Q: What does HSE06-D3(BJ)//r²SCAN+rVV10 give for the etch step CH2F2(g) → CH2F (on 1 Si) + F (on 1 Si) (CH2F2 breaking its C-F bond) on bare Si(100), with buckled dimers (p(2×2)) (1.18 nm² cell) (remark: not checked against measurements; its electronic state is in doubt)?
A: The E_a,rev is 3.04 eV.